Simulation summary

1. W2PtAl5 (P4/mmm), Zn substituting for Al (next to 8 Al and 4 W), 1 in 20: GGA-PBEsol a 3.831 Å, c lattice constant 8.175 Å, average nearest-neighbor distance at the 12-coordinate dopant site 2.795 Å, per-atom volume change ΔV/V_0 -0.241 %
2. rutile O₂Sn (1 0 0) (P4₂/mnm), 11.9 Å film: DFT-LDA EA 6.93 eV; vs experiment: O2Sn (P42/mnm): electron affinity = 4.8 eV